Computed values

r2SCAN+rVV10 gives Ag2InGaTe4 [I-42m] a pressure coefficient of the highest-frequency mode of 6.3 cm-1/GPa, a mode Grüneisen parameter γ of the highest optical phonon of 1.40, a minimum Grüneisen coefficient of vibrational modes with wavenumbers of at least 50 cm-1 of -0.9 and a B of 47 GPa.
r2SCAN meta-GGA predicts that Mg4P6N12S [I-43m] has a pressure coefficient of the highest-frequency mode of 5.7 cm-1/GPa, a mode Grüneisen parameter γ of the highest optical phonon of 0.74, a minimum Grüneisen coefficient of vibrational modes with wavenumbers of at least 50 cm-1 of -0.86 and a B of 153 GPa.
r2SCAN meta-GGA predicts that Ti5S8 (titanium sulfide) [C2/m, #12] has a pressure coefficient of the highest-frequency mode of 4.9 cm-1/GPa, a mode Grüneisen parameter γ of the highest optical phonon of 0.87, a minimum Grüneisen coefficient of vibrational modes with wavenumbers of at least 50 cm-1 of 0.7 and a B of 72 GPa.
r2SCAN meta-GGA predicts that ψ-In2Au3 has a pressure coefficient of the highest-frequency mode of 5.3 cm-1/GPa, a mode Grüneisen parameter γ of the highest optical phonon of 3.20, a minimum Grüneisen coefficient of vibrational modes with wavenumbers of at least 50 cm-1 of 1.6 and a B of 91 GPa.
r2SCAN meta-GGA predicts that Ni7Zn6Ge2 (nickel zinc germanide) [Fd-3m, #227] has a pressure coefficient of the highest-frequency mode of 4.1 cm-1/GPa, a mode Grüneisen parameter γ of the highest optical phonon of 2.32, a minimum Grüneisen coefficient of vibrational modes with wavenumbers of at least 50 cm-1 of 0.9 and a B of 158 GPa.
r2SCAN meta-GGA gives AgCO2 [P21/c, #14] a pressure coefficient of the highest-frequency mode of 2.4 cm-1/GPa, a mode Grüneisen parameter γ of the highest optical phonon of 0.05, a minimum Grüneisen coefficient of vibrational modes with wavenumbers of at least 50 cm-1 of -0.1 and a B of 32 GPa.
r2SCAN meta-GGA gives BaTh(PO4)2 [C2/c] a pressure coefficient of the highest-frequency mode of 5.2 cm-1/GPa, a mode Grüneisen parameter γ of the highest optical phonon of 0.35, a minimum Grüneisen coefficient of vibrational modes with wavenumbers of at least 50 cm-1 of -3.2 and a B of 74 GPa.
r2SCAN+rVV10 predicts that PbCl2-type BaBrCl has a pressure coefficient of the highest-frequency mode of 0.5 cm-1/GPa, a mode Grüneisen parameter γ of the highest optical phonon of 0.10, a minimum Grüneisen coefficient of vibrational modes with wavenumbers of at least 50 cm-1 of -0.5 and a B of 22 GPa.